1. CuAl8 in I4/mmm, under biaxial strain of -1% in the (001) plane: MACE-MPA-0 (machine-learned potential) strain energy 1.154 meV atom⁻¹, mean in-plane stress σ_∥ (positive = tensile) -1.182 GPa
2. Sn3Ge12Si in R3m, under biaxial strain of +1.6% in the (0001) plane: r2SCAN (remark: doubtful) strain energy 5.636 meV atom⁻¹
3. HfO2 in Pca21, -2.25% uniaxial strain along [001], other dimensions held: PBEsol (remark: doubtful: two programs disagree under PBEsol) strain energy 6.732 meV atom⁻¹
4. Si2CN4 in Aea2, +0.5% axial strain in the [010] direction: GFN1-xTB (tight binding) strain energy 0.254 meV atom⁻¹, stress along the uniaxial loading direction (positive for tension) 1.137 GPa
5. ZnNi5 in Cmmm, +1.5% axial strain in the [100] direction: PET-OMat-S (machine-learned potential) strain energy 1.028 meV atom⁻¹, stress along the uniaxial loading direction (positive for tension) 2.014 GPa
6. Sn3S in Pmm2, under biaxial strain of +1% in the (001) plane: r2SCAN strain energy 1.801 meV atom⁻¹, mean in-plane stress σ_∥ (positive = tensile) 1.077 GPa
7. Rh2O3(II)-type ferric oxide, (100) plane strained biaxially by -2.25%, remaining dimensions unchanged: rigid-ion Morse (force field) strain energy 17.77 meV atom⁻¹, mean in-plane stress σ_∥ (positive = tensile) -14.45 GPa
8. Sr4NbSb3O14 in Cm, under biaxial strain of -1% in the (001) plane: PBEsol strain energy 2.632 meV atom⁻¹, mean in-plane stress σ_∥ (positive = tensile) -2.799 GPa
9. VReFe4 in F-43m, (001) plane strained biaxially by +2%, remaining dimensions unchanged: LDA strain energy 18.94 meV atom⁻¹, mean in-plane stress σ_∥ (positive = tensile) 13.08 GPa
10. Mg6Si2NF in Fm-3m, under biaxial strain of -0.8% in the (111) plane: SG4 strain energy 1.043 meV atom⁻¹, mean in-plane stress σ_∥ (positive = tensile) -1.284 GPa
11. scandium dioxide in C2/m, (001) plane strained biaxially by +2.4%, remaining dimensions unchanged: SevenNet-l3i5+D3(BJ) (machine-learned potential) strain energy 13.74 meV atom⁻¹, mean in-plane stress σ_∥ (positive = tensile) 8.202 GPa
12. LaAlF6 in Fm-3m, +1% axial strain in the [110] direction: CHGNet 0.3.0 (machine-learned potential) strain energy 0.072 meV atom⁻¹, stress along the uniaxial loading direction (positive for tension) 0.152 GPa
13. Ta2Co2Al in P4/mbm, (001) plane strained biaxially by +3%, remaining dimensions unchanged: r2SCAN (remark: doubtful) strain energy 34.41 meV atom⁻¹
14. GaAl4As2Sb3 in I-4m2, under biaxial strain of -1% in the (001) plane: PET-OMat-S+D3(BJ) (machine-learned potential) strain energy 1.479 meV atom⁻¹, mean in-plane stress σ_∥ (positive = tensile) -0.895 GPa
15. Ti2NbAl5 in I4/mmm, +2.25% shear strain between [100] and [001]: PET-OMat-S (machine-learned potential) strain energy 2.508 meV atom⁻¹, σ_shear 2.205 GPa
16. Pt2Ge2TeSe in P2_1, under uniaxial strain of +2% in the [010] direction, other dimensions fixed: PBEsol strain energy 5.544 meV atom⁻¹, stress along the uniaxial loading direction (positive for tension) 4.696 GPa
17. laitakarite (Bi4Se3), under uniaxial strain of +2.4% in the [11-20] direction, other dimensions fixed: GFN1-xTB (tight binding) strain energy 6.042 meV atom⁻¹, stress along the uniaxial loading direction (positive for tension) 2.820 GPa
18. Ga5Al3P8 in Amm2, -1% axial strain in the [001] direction: PBEsol strain energy 0.609 meV atom⁻¹, stress along the uniaxial loading direction (positive for tension) -0.898 GPa
19. α-tungsten, -0.5% axial strain in the [110] direction: MACE-MPA-0 (machine-learned potential) strain energy 0.492 meV atom⁻¹, stress along the uniaxial loading direction (positive for tension) -1.974 GPa
20. copper iron sulfide in I-4, +3% axial strain in the [001] direction: SevenNet-0 (machine-learned potential) strain energy 1.487 meV atom⁻¹, stress along the uniaxial loading direction (positive for tension) 0.915 GPa
21. V4Co5Sb5 in I-4, under biaxial strain of -1% in the (100) plane: PBEsol strain energy 2.878 meV atom⁻¹, mean in-plane stress σ_∥ (positive = tensile) -2.787 GPa
22. Y2Hg2In in P4/mbm, -1.5% biaxial strain in the (100) plane: PET-MAD-S 1.6 (machine-learned potential) strain energy 2.610 meV atom⁻¹, mean in-plane stress σ_∥ (positive = tensile) -1.073 GPa
23. Te2O2SeS in Pm, (001) plane strained biaxially by +2%, remaining dimensions unchanged: SevenNet-l3i5+D3(BJ) (machine-learned potential) (remark: doubtful: it relaxed to a cell whose proportions differ from the given one's by over 8%) strain energy 4.541 meV atom⁻¹, mean in-plane stress σ_∥ (positive = tensile) 1.929 GPa
24. ZrW2MoSe3S5 in Pm, under uniaxial strain of +1% in the [100] direction, other dimensions fixed: GFN1-xTB (tight binding) (remark: doubtful: it relaxed to a cell whose proportions differ from the given one's by over 8%) strain energy 0.692 meV atom⁻¹, stress along the uniaxial loading direction (positive for tension) 1.284 GPa